Calculated properties

With r²SCAN, we obtain for Ta at the (10-12)[1-210] symmetric tilt grain boundary of hcp Ru (A = 0.69 nm² per solute) (remark: only its sign was checked against measurements) a Rice-Wang strengthening energy per solute atom (positive = strengthening, negative = embrittling), solute in its most stable site on either fracture surface of 0.07 eV and a solute-induced change in work of separation, with the solute at its most stable site on either fracture surface of 0.02 J/m2.